Computed values

CdZn2S2Se (I-4m2), +2% [100] uniaxial strain, lateral dimensions fixed
functional: CHGNet 0.3.0 (machine-learned potential)
energy relative to the unstrained cell: 2.122 meV/atom
uniaxial stress, positive in tension: 1.496 GPa